Relaxed structures from a DFT study of a free-standing (011) film of 8 cation layers cut from polar orthorhombic (Pca21) ZrO2; polar axis c, with 2 × (F⁻ added on the positive face and O replaced by F on the negative face) per 38 Å² cell

They can include metastable forms, forms that only their symmetry keeps from distorting, and reference structures, such as a clean host or a free molecule. Many lattices were held, and may come from another functional. Learned potentials proposed many of the starting structures, and made any amorphous part.

A film (4 F, 30 O and 16 Zr atoms), relaxed in r2SCAN+rVV10:
50
Lattice="5.2732 0 0 0 7.1749 0 0 0 30.1" pbc="T T F"
F 4.992 4.059 7.015
F 5.201 6.916 7.158
O 1.415 2.072 8.715
Zr 0.098 3.673 8.814
Zr 0.255 0.351 8.926
O 4.173 1.872 8.863
O 1.068 5.499 9.244
O 3.674 4.135 9.889
Zr 2.817 2.059 10.325
O 4.059 6.992 10.484
O 1.485 0.418 10.74
Zr 2.444 5.534 10.774
O 1.392 3.519 11.044
O 4.215 2.136 11.835
Zr 5.104 0.134 12.301
O 3.923 5.139 12.482
O 1.249 5.679 12.543
Zr 0.145 3.594 12.71
O 1.027 1.606 13.202
O 3.649 0.239 13.712
Zr 2.798 5.398 14.224
O 3.928 3.251 14.405
O 1.335 3.831 14.463
Zr 2.458 1.693 14.638
O 1.61 6.854 15.138
O 4.277 5.517 15.605
Zr 5.085 3.509 16.156
O 3.962 1.357 16.337
O 1.275 1.938 16.382
Zr 0.165 6.964 16.546
O 0.979 4.95 17.109
O 3.572 3.634 17.52
Zr 2.786 1.632 18.079
O 3.904 6.594 18.218
O 1.321 0.033 18.308
Zr 2.438 5.028 18.539
O 1.557 3.068 19.021
O 4.242 1.764 19.46
Zr 5.061 6.869 19.906
O 3.901 4.642 20.234
O 1.213 5.33 20.312
Zr 0.199 3.19 20.524
O 1 1.115 20.822
O 3.53 7.018 21.203
Zr 2.648 5.211 22.006
O 1.673 3.324 22.058
Zr 2.414 1.242 22.157
F 4.232 2.31 22.156
F 4.249 4.815 23.03
O 1.896 6.761 23.085
